First-principles data

[DFT (LDA)] cation–anion codoped Pca2₁ HfO2 (V on 3.12% of cation sites, N on 1.56% of anion sites), fully relaxed, single Hf31VO63N SQS (remark: not checked against measurements): unit-cell dimension a = 5.179 Å, unit-cell edge b = 4.966 Å, c-axis lattice parameter = 4.991 Å
[DFT-PBEsol] Al0.75Sc0.25N:Y (4.17 cat%), layered hexagonal structure with the layers fixed flat, fully relaxed, single Al34Sc12Y2N48 SQS (remark: not checked against measurements): unit-cell dimension a = 3.427 Å, c-axis lattice parameter = 4.296 Å
[DFT-PBEsol] rutile TiO2 with 2 Y for Ti and 1 O vacancy in 8 formula units, lowest arrangement found, (110) film at -2% biaxial strain, space group Cm, the ideal rutile cell's axes a ≤ b (remark: not checked against measurements; for one orientation of the dopants; its symmetry isn't settled): length of lattice vector a = 4.783 Å, cell parameter along the b axis = 4.801 Å, c-axis lattice constant = 3.064 Å, V_cell/Z = 34.74 Å³, maximum absolute deviation of the lattice angles α, β, γ from 90° = 9.1 °
[DFT-r2SCAN] Al0.75Sc0.25N:Gd (2.08 cat%), layered hexagonal structure with the layers fixed flat, fully relaxed, single Al35Sc12GdN48 SQS (remark: not checked against measurements): unit-cell dimension a = 3.416 Å, c-axis lattice parameter = 4.280 Å
[DFT-PBEsol] La-doped rutile TiO2 with 2 La replacing Ti and 1 O vacancy per 8 formula units, lowest-energy config. found, film: (110), biaxial strain: +2%, SG P1, axes: ideal rutile with a ≤ b (remark: not checked against measurements; the rutile cell is partly reconstructed; for one orientation of the dopants): length of lattice vector a = 5.033 Å, cell parameter along the b axis = 5.070 Å, c-axis lattice constant = 3.104 Å, V_cell/Z = 38.77 Å³, maximum absolute deviation of the lattice angles α, β, γ from 90° = 10.5 °
[r²SCAN+rVV10] bulk AlB2-type ZrB2, zero external stress (remark: not checked against measurements): lattice constant a = 3.165 Å, lattice constant c = 3.546 Å
[r²SCAN+rVV10] layered hexagonal GaN held planar, containing substitutional oxygen on 6.25% of anion sites compensated by vacancies on 2.08% of cation sites, unstrained Ga47N45O3 supercell (remark: not checked against measurements): unit-cell dimension a = 3.304 Å, c-axis lattice parameter = 4.674 Å
[DFT-r2SCAN] polar orthorhombic (Pca21) ZrO2 with Er on 6.25% of the cation sites and compensating vacancies on 1.56% of the O sites, stress-free, one quasi-random Zr30Er2O63 cell (remark: not checked against measurements): unit-cell dimension a = 5.294 Å, unit-cell edge b = 5.086 Å, c-axis lattice parameter = 5.124 Å
[DFT-PBEsol] perovskite cell of 4 SrTiO3 units with 1 of its titanium atoms replaced by zirconium, (001)-oriented film under +2% biaxial strain, space group P1, pseudocubic setting with a ≤ b (remark: not checked against measurements; for one orientation of the dopants): length of lattice vector a = 4.026 Å, cell parameter along the b axis = 4.026 Å, c-axis lattice constant = 3.892 Å, V_cell/Z = 63.09 Å³, average cation–anion–cation bond angle between linked octahedra = 163.9 °, maximum absolute deviation of the lattice angles α, β, γ from 90° = 0.1 °
[DFT-r2SCAN] ZnO:Mg (16.7 cat%), layered hexagonal structure with the layers fixed flat, Zn40Mg8O48 SQS supercell, one configuration, coherent with wurtzite (0001) at -3% biaxial strain (remark: not checked against measurements): unit-cell dimension a = 3.144 Å, c-axis lattice parameter = 5.497 Å
[DFT-PBEsol] calcium and hafnium co-doped AlN, hexagonal BN-like polymorph with planarity enforced, 16.7% and 16.7% of cation sites respectively, fully relaxed, single Al32Ca8Hf8N48 SQS (remark: not checked against measurements): unit-cell dimension a = 3.485 Å, c-axis lattice parameter = 4.377 Å
[DFT-PBEsol] layered hexagonal polymorph of AlN (kept unbuckled) with boron on 8.33% of all metal sites (those of one basal plane filled before the adjacent plane is started), unstrained Al44B4N48 supercell (remark: not checked against measurements): unit-cell dimension a = 3.245 Å, c-axis lattice parameter = 4.217 Å
[r²SCAN+rVV10] La-substituted polar orthorhombic Hf0.5Zr0.5O2 with La on 6.25% of cation sites and 1.56% of the O sites vacant to compensate it, (111) film, in-plane biaxial strain +1%, a single quasi-random Hf15Zr15La2O63 configuration (remark: not checked against measurements): unit-cell dimension a = 5.300 Å, unit-cell edge b = 5.088 Å, c-axis lattice parameter = 5.127 Å
[DFT-r2SCAN] polar orthorhombic (Pca21) HfO2 with Ba on 3.12% of the cation sites and compensating vacancies on 1.56% of the O sites, (111) film at +2% biaxial strain, one quasi-random Hf31BaO63 cell (remark: not checked against measurements): unit-cell dimension a = 5.320 Å, unit-cell edge b = 5.075 Å, c-axis lattice parameter = 5.118 Å
[DFT (LDA)] rock salt GaN with Ca on 8.33% of the cation sites and Ti on 8.33% of the cation sites, stress-free, one quasi-random Ga40Ca4Ti4N48 cell (remark: not checked against measurements): unit-cell dimension a = 4.245 Å
[DFT-r2SCAN] Pca2₁ HfO2 with 6.25% Ti on the cation sites, (111) film, in-plane biaxial strain -2%, a single quasi-random Hf30Ti2O64 configuration (remark: not checked against measurements): unit-cell dimension a = 5.191 Å, unit-cell edge b = 4.974 Å, c-axis lattice parameter = 5.011 Å
[DFT-r2SCAN] rock salt ZnO, stress-free: unit-cell dimension a = 4.267 Å
[DFT (LDA)] TiO2 (rutile phase, 8-f.u. supercell, 1 Ti replaced with Hf), (110) film coherently strained to IrO2, space group Cm, axes of the ideal rutile cell with a ≤ b (remark: not checked against measurements; functionals give different space groups; for one orientation of the dopants): length of lattice vector a = 4.469 Å, cell parameter along the b axis = 4.469 Å, c-axis lattice constant = 3.140 Å, V_cell/Z = 31.35 Å³, maximum absolute deviation of the lattice angles α, β, γ from 90° = 0.4 °
[DFT (LDA)] zinc blende ZnO doped with In on 4.17% of cation sites, charge-compensated by cation vacancies on 2.08% of cation sites, fully relaxed, single Zn45In2O48 SQS (remark: not checked against measurements): unit-cell dimension a = 4.509 Å
[DFT-PBEsol] AlN:La (8.33 cat%), layered hexagonal structure with the layers fixed flat, Al44La4N48 SQS supercell, one configuration, coherent with wurtzite (0001) at -2% biaxial strain (remark: not checked against measurements): unit-cell dimension a = 3.123 Å, c-axis lattice parameter = 5.250 Å
[DFT (LDA)] polar orthorhombic (Pca21) Hf0.5Zr0.5O2 with Sr on 3.12% of the cation sites and compensating vacancies on 1.56% of the O sites, (001) film at +1% biaxial strain, one quasi-random Zr16Hf15SrO63 cell (remark: not checked against measurements): unit-cell dimension a = 5.259 Å, unit-cell edge b = 5.053 Å, c-axis lattice parameter = 5.004 Å
[DFT (LDA)] Lu-substituted wurtzite AlN (33.3% cation-site substitution), fully relaxed, single Al32Lu16N48 SQS (remark: not checked against measurements): unit-cell dimension a = 3.290 Å, c-axis lattice parameter = 5.053 Å
[DFT-r2SCAN] Li-Ga codoped zincblende ZnO with 8.33% and 8.33% of the cations replaced, respectively, fully relaxed, single Zn40Li4Ga4O48 SQS (remark: not checked against measurements): unit-cell dimension a = 4.534 Å
[r²SCAN+rVV10] zinc-blende-type ZnO alloyed with Sr at a cation fraction of 8.33%, fully relaxed, single Zn44Sr4O48 SQS (remark: not checked against measurements): unit-cell dimension a = 4.606 Å